Calculated properties

Q: What does RPBE give for an ultrathin sheet of Re₂S₂SeTe (remark: doubtful)?
A: The E_vac − EF is 3.64 eV.

Task: estimate the DFT-PBE result for an ultrathin sheet of SnMoSe₄ (keeping the SnMoS₄ lattice).
Answer: E_vac − EF 5.06 eV

Task: estimate the DFT-PBEsol result for a sheet of SnSiTe (remark: doubtful).
Answer: E_vac − EF 4.83 eV

Q: What does DFT (LDA) give for an ultrathin sheet of YCI (+1.5% in-plane uniaxial strain perpendicular to the shortest lattice vector)?
A: The E_vac − EF is 4.69 eV.

Task: estimate the DFT-r2SCAN result for an ultrathin sheet of GaNbTe₂Se₂ (remark: doubtful).
Answer: E_vac − EF 5.06 eV

Q: What does DFT-PBEsol give for an ultrathin sheet of yttrium monochloride (+2.4% equibiaxial in-plane strain)?
A: The E_vac − EF is 4.58 eV.

Task: estimate the DFT-PBEsol result for a sheet of Sn2WCrS8 (remark: doubtful).
Answer: E_vac − EF 3.81 eV

Q: What does DFT-PBEsol give for an ultrathin sheet of NbWS₄?
A: The E_vac − EF is 5.96 eV.

Task: estimate the DFT-PBE result for a sheet of AlSb.
Answer: E_vac − EF 4.21 eV

Q: What does DFT-PBE give for an ultrathin sheet of TiVSnS₆?
A: The E_vac − EF is 5.81 eV.

Q: What does DFT-PBEsol give for an ultrathin sheet of SbVSe₄ (-0.8% in-plane uniaxial strain perpendicular to the shortest lattice vector)?
A: The E_vac − EF is 5.25 eV.

Q: What does DFT-PBEsol give for an ultrathin sheet of NbMoSe₂Te₂ (-3% equibiaxial in-plane strain) (remark: doubtful)?
A: The E_vac − EF is 4.96 eV.